magnesium indium rhodium oxide (MgInRhO4) (space group Imma, no. 74) by DFT-r2SCAN -> volumetric mass density 6.09 g/cc, ΔE vs. competing phases 32 meV/atom, E_coh per atom 4.79 eV per atom
HoPaAl4 (space group P6/mmm) by DFT-r2SCAN -> volumetric mass density 6.79 g/cc, ΔE vs. competing phases 89 meV/atom, DOS at the Fermi level 0.74 per eV per atom
Hf2ScPo3Te3 (space group P-31m, no. 162) by r2SCAN+rVV10 -> volumetric mass density 8.18 g/cc, E_coh per atom 4.50 eV per atom, DOS at the Fermi level 0.244 per eV per atom
PdSbSe (space group P2_13, no. 198) by r2SCAN+rVV10 -> volumetric mass density 7.94 g/cc, ΔE vs. competing phases -81 meV/atom, E_coh per atom 3.77 eV per atom, DOS at the Fermi level 0.41 per eV per atom; vs observed: density 8.09 g/cm³ (milotaite, calculated from X-ray cell)
barium rhodium iridium antimonide (BaRhIrSb2) (space group I-4m2, no. 119) by r2SCAN+rVV10 -> volumetric mass density 9.16 g/cc, ΔE vs. competing phases 51 meV/atom, E_coh per atom 4.91 eV per atom, DOS at the Fermi level 0.52 per eV per atom
Er2MgNi2 (space group Cmmm) by DFT-PBEsol -> volumetric mass density 8.08 g/cc, DOS at the Fermi level 0.74 per eV per atom
scandium molybdenum iridium silicide (Sc3MoIr2Si3) (space group Amm2, no. 38) by DFT-r2SCAN -> volumetric mass density 8.10 g/cc, ΔE vs. competing phases 81 meV/atom, E_coh per atom 6.06 eV per atom, DOS at the Fermi level 0.47 per eV per atom
cesium yttrium iodide (Cs3YI6) (space group R-3, no. 148) by r2SCAN+rVV10 -> volumetric mass density 3.95 g/cc, ΔE vs. competing phases 57 meV/atom, E_coh per atom 3.24 eV per atom
AlCuTeSe (space group I2_12_12_1, no. 24) by r2SCAN+D4 -> volumetric mass density 5.11 g/cc, ΔE vs. competing phases 26 meV/atom
Na3B3H10 (space group Pm, no. 6) by DFT-r2SCAN -> volumetric mass density 1.12 g/cc, ΔE vs. competing phases 35 meV/atom, E_coh per atom 3.16 eV per atom
cesium tantalum vanadium oxide (Cs2TaVO6) (space group P2_1, no. 4) by DFT-r2SCAN -> volumetric mass density 5.13 g/cc, E_coh per atom 5.81 eV per atom
Sm-Pd-Au compound SmPd2Au3 (space group R3m, no. 160) by DFT (LDA) -> volumetric mass density 14.82 g/cc, DOS at the Fermi level 0.23 per eV per atom